DFT results

Y2AlSc4N7 (C2/m) | DFT-PBE | ρ 4.725 g/cm3 | mean nearest-neighbour (NN) spacing 2.232 Å | a-axis lattice constant 10.76 Å | b lattice parameter 3.239 Å | length of lattice vector c 9.789 Å | conventional unit-cell parameter β 95.99 degrees
Ga4AlB3N4As4 (P3m1) | DFT-PBEsol | ρ 5.270 g/cm3 | mean nearest-neighbour (NN) spacing 1.846 Å | a-axis lattice constant 6.733 Å | length of lattice vector c 5.570 Å | mean nearest-neighbour distance of Al 1.851 Å | mean nearest-neighbour distance of B 1.568 Å
RhPt (P4/mmm) | DFT-PBEsol | ρ 17.37 g/cm3 | mean nearest-neighbour (NN) spacing 2.719 Å | average bond length from Pt to its 12 closest atoms 2.721 Å | average bond length from Rh to its 12 closest atoms 2.721 Å
MgSn2GeO4 (Pm) | rVV10 | ρ 4.715 g/cm3 | mean nearest-neighbour (NN) spacing 2.067 Å | a-axis lattice constant 5.939 Å | b lattice parameter 3.984 Å | length of lattice vector c 6.136 Å | conventional unit-cell parameter β 104.9 degrees